Computed values

* In2GaAlP4 (space group P3m1, #156): DFT-PBE density 3.956 g/cc, mean distance to the closest neighbouring atom 2.451 Å, lattice constant a 4.043 Å, length of lattice vector c 13.35 Å, mean bond length between the P site and its 4 nearest neighbours 2.487 Å
* NbMoO4 (space group Cm): PBE+D3(BJ) density 5.934 g/cc, mean distance to the closest neighbouring atom 2.038 Å, lattice constant a 9.932 Å, lattice parameter b 2.886 Å, length of lattice vector c 5.011 Å, conventional unit-cell parameter β 99.87 degrees